Simulation summary

crystal	case	method	remark	result
hydroxylated monoclinic HfO$_{2}$ (-111) facet with 2.3 terminal OH and 2.3 μ-OH groups per nm²	C atom (bonded to H, O and 2 C; one of 4 alike) of intact adsorbed Hf(OiPr)4, coverage 0.57 per nm²	HSE06 ΔSCF on r2SCAN+rVV10 geometries	not checked against measurements	core-level C 1s binding-energy shift (relative to C bonded to H, O and 2 C in gaseous Hf(OiPr)4) -0.37 eV
α-cristobalite SiO2(101) with 4.9 single silanols per nm²	C atom (in C4H11NSi; bonded to 3 H and N; one of 2 alike) of the adsorbed product of the step O-SiMe2(NMe2)* + H → O-SiMe(NMe2)(CH2)* + H2 (earlier: SiMe2(NMe2)2 binds at O-H and loses NMe2 as HNMe2), coverage 0.61 per nm²	HSE06 ΔSCF on r2SCAN+rVV10 geometries	not checked against measurements; the product may have lower forms	C 1s core-level shift with respect to C bound to 3 H and N in gaseous bis(dimethylamino)dimethylsilane 0.18 eV